DFT results

Crystal & Symmetry & Case & Method & Result \\
\hline
HfZrCoNi & Amm2 & (110) surface, 3.8 Å film & PBEsol+DMFT & largest lasting moment of a d shell in the paramagnet 0.082 μB; largest instantaneous moment of a d shell 1.429 μB; mass enhancement of the quasiparticles 1.097 \\
FePdP(100) & P4/nmm & 10.8-Å-thick slab & PBEsol+DMFT & largest lasting moment of a d shell in the paramagnet 1.786 μB; largest instantaneous moment of a d shell 2.297 μB; mass enhancement of the quasiparticles 2.943 \\
ScTaFe$_4$ & F$\bar{4}$3m & neutral Ta antisite on the Sc site, calculated in a cell of 24 atoms & PBEsol+DMFT & largest lasting moment of a d shell in the paramagnet 0.941 μB; largest instantaneous moment of a d shell 2.033 μB \\
Fe$_5$Co & P4/mmm & - & PBEsol+DMFT & largest lasting moment of a d shell in the paramagnet 1.998 μB; largest instantaneous moment of a d shell 2.445 μB \\
Fe$_8$Si(101) & I4/mmm & 6.2-Å-thick slab & PBEsol+DMFT & largest lasting moment of a d shell in the paramagnet 2.240 μB; largest instantaneous moment of a d shell 2.591 μB \\
ZrMnP & Pnma & Zr-site Hf, 12.5% Hf-doped & PBEsol+DMFT & largest lasting moment of a d shell in the paramagnet 1.658 μB; largest instantaneous moment of a d shell 2.445 μB \\
TiMnIrSn & F$\bar{4}$3m & neutral Sn antisite on the Mn site, calculated in a cell of 32 atoms & PBEsol+DMFT & largest lasting moment of a d shell in the paramagnet 0.870 μB; largest instantaneous moment of a d shell 2.025 μB \\
Co$_2$PtNi$_6$ & C2/m & - & PBEsol+DMFT & largest lasting moment of a d shell in the paramagnet 1.265 μB; largest instantaneous moment of a d shell 1.755 μB; mass enhancement of the quasiparticles 2.566 \\